Simulation summary

VSn2Se6 (space group C2/m), +2% uniaxial strain along [010] by r2SCAN+D3(BJ) (remark: doubtful: the k-mesh, or the interpolation on it, may be too coarse) => net moment 0.1 μB/atom
hexagonal MnAl6Ge2 (space group P-62m, hexagonal) by DFT (PBEsol) => lowest optical phonon at the zone centre (negative if imaginary) 96.92 cm⁻¹